formula  symmetry  functional  remark  net magnetic moment μ [μB/atom]
Th2NiSi4Te2  I4/mmm  r²SCAN  -  0.00
CsCaSb  No. 129  HSE06+D3  -  0.00
CsInH4  No. 62  r²SCAN  -  0.00
K4LiFeSi2O8  Pca21  r²SCAN  -  0.00
KRh6B3  P-62m  r²SCAN  -  0.00
CuAu3Be4  No. 146  r²SCAN  -  0.00
K2YPd5As2  No. 139  r²SCAN  -  0.00
CsAl2SbTe2  No. 115  r²SCAN+rVV10  -  0.00
Be2BPN4  No. 20  r²SCAN  -  0.00
Tb6Mg23  No. 225  r²SCAN  4f moments left out  0.00
MgTi2O4  No. 88  r²SCAN+U  -  0.00
Mg9W12(OH)2S24Br16  P3  r²SCAN  -  0.00
GaSb3O6(PO4)2  No. 166  r²SCAN+rVV10  -  0.00
NaHg  No. 221  r²SCAN  -  0.00
ZnH(OH)  No. 62  r²SCAN  -  0.00
alpha-Cu(IO3)2  -  r²SCAN+U  -  0.00
Ag2PbP2  No. 63  r²SCAN  -  0.00
Ru2Al2Si  No. 139  r²SCAN  -  0.00
La2Pd2S5  No. 84  r²SCAN+rVV10  -  0.00
Zr2ON2  No. 73  HSE  -  0.00
Ni3Pt7B  No. 63  r²SCAN  -  0.39
Hf6N  P-31m  r²SCAN  -  0.00
LiSb3O8  P21/c  HSE  -  0.00
K2Ba4Ni5TeO18  No. 164  r²SCAN+U  -  0.00
RbMn6Ge2  No. 123  r²SCAN  the magnetic order is undecided  0.00
tetragonal Na3SbS4  -  r²SCAN  -  0.00
Li2MgGa4Te8  P1  r²SCAN  -  0.00
NiCr3Ru4(BO3)8  No. 2  r²SCAN  the magnetic order is undecided  0.00
ZnNi(CN)4  P42/mcm  r²SCAN  -  0.00
KZr2NiIr3PdAl2SbAs  No. 156  r²SCAN  -  0.00
NbTe2Se2  No. 15  r²SCAN+rVV10  -  0.00
Tl2GeO3  No. 19  r²SCAN  -  0.00